Simulation summary

B3LYP run on GeGaBiSe in #156 (remark: doubtful: the result may owe much to the strain of another method's geometry) finished: theoretical band gap = 0.9 eV
DFT-PBEsol run on KAgBr2 in Pmmn, 2 + 2 superlattice (remark: doubtful) finished: directionally averaged hole effective mass (harmonic mean) = 1.178 m_0
SOGGA run on Mn2SSe2, atomically thin sheet finished: net spin moment = 1.6 μB per atom
DFT-PBEsol run on YSiGe in #119, superlattice period 1 + 1 finished: theoretical band gap = 0.0 eV
DFT-PBEsol run on V2HfP in #63 finished: cell volume per atom = 15 Å³/atom
DFT-r2SCAN run on Rh2MnYLa in #59, superlattice period 2 + 2 finished: formation enthalpy = -0.7 eV/atom
BEEF-vdW run on AuAgTi6 in #200, superlattice period 1 + 1 finished: cell volume per atom = 17 Å³/atom
PET-OMat-S (machine-learned potential) run on Co2Ir4MoTa in #5, superlattice period 2 + 2 finished: bulk elastic modulus = 284 GPa
PET-OMat-S (machine-learned potential) run on InTi6Hf in #187 finished: stiffness matrix element C44 = 20.47 GPa, ω_max(Γ) of the simulation cell = 237.1 cm⁻¹, Poisson's ratio from the Hill-averaged bulk and shear moduli = 0.393, speed of sound (longitudinal, polycrystalline) = 4.370 km/s, polycrystalline transverse sound velocity = 1.837 km/s, θ_D^el = 233.8 K
PET-MAD-S 1.6 (machine-learned potential) run on AlWMoNb in #123, superlattice period 2 + 2 finished: cell volume per atom = 16 Å³/atom
DFT-PBEsol run on Pt2RhRuFe2 in #99, superlattice period 2 + 2 finished: net spin moment = 0.8 μB per atom
N12 run on ordered CrRuFeIn0.5Ga0.5 in #115, superlattice period 1 + 1 finished: theoretical band gap = 0.0 eV